DFT results

Q: What does HSE06 give for the (110) surface of Mg3ZnAl [C2/m] (8.4 Å film)?
A: The density of states within about 0.2 eV of the Fermi energy is 0.402 states/eV per atom.

Q: What does HSE03 give for a (11-20)-oriented rhombohedral ScKSeTe surface [R3m] (4.1 Å film)?
A: The E_vac − E_CBM is 2.65 eV.

Q: What does HSE06 give for the (100) surface of Cu2InAlTe4 [I-4] (6.1 Å film)?
A: The surface formation energy is 0.52 J/m2.

Q: What does PBEsol give for the point defect Ga_i^0 in monoclinic Al2Ga2P3As [Pm] (32-atom cell, from the pure elements) (remark: doubtful)?
A: The ΔEf is 2.81 eV.

Task: estimate the vdW-DF-C09 result for the point defect N_S (3-fold site) in rhombohedral Hf5S8 [R-3m] (1 in 16).
Answer: density of states within about 0.4 eV of the Fermi energy 0.287 states/eV per atom

Task: estimate the r2SCAN-L result for a neutral Nb-on-Ta antisite (site 2 of 2) in Ta2Nb3VC3 [P3m1] (36-atom cell).
Answer: density of states within about 0.4 eV of the Fermi energy 0.431 states/eV per atom

Q: What does PBEsol give for the point defect Ge_i^0 in trigonal BaGeOsO6 [P312] (27-atom cell, from the pure elements)?
A: The ΔEf is -0.89 eV.

Q: What does PET-OMat-S (machine-learned potential) give for monoclinic VNaF4 [P21/c]?
A: The volume is 13.8 Å^3/atom.

Task: estimate the r2SCAN+D3(BJ) result for a sheet of As2O3.
Answer: E_vac − E_CBM 2.12 eV

Q: What does optB86b-vdW give for a (001)-oriented monoclinic vanadium tetraphosphide surface [C2/m] (19.5 Å film)?
A: The density of states within about 0.2 eV of the Fermi energy is 0.381 states/eV per atom.

Q: What does revTPSS give for cubic Mn4NiCo3 [Im-3m] (remark: doubtful: it includes the strain energy of another functional's geometry)?
A: The formation energy referenced to the Pm-3m phases of NiMn and CoMn is -1.147 meV atom⁻¹.

Task: estimate the r2SCAN result for the point defect Ag_In in rock salt indium(III) arsenide [Fm-3m] (1 in 16).
Answer: length of lattice vector a 5.676 Å, mean dopant-site bond length (CN = 6) 2.785 Å and per-atom volume change ΔV/V0 -0.423 %